First-principles data

HSE06+SOC run on Mg3Ti2O7 (space group Cmc2_1, no. 36), mobile holes (h⁺) finished: (PF/τ)_max (300 K) = 9.7 ×10¹⁰ W/(m K² s), (PF/τ)_max (600 K) = 17 ×10¹⁰ W/(m K² s), (PF/τ)_max (900 K) = 22 ×10¹⁰ W/(m K² s)
r²SCAN and r²SCAN+rVV10 run on Rb2AgNbSe4 (space group Fddd, no. 70) finished: electronic dielectric constant = 4.59, phonon contribution to the static permittivity = 2.48, refr. index = 2.14, birefringence δ = 0.296, sub-bandgap reflectance = 0.132, electronic polarizability α_e = 32.8 Å³ per formula unit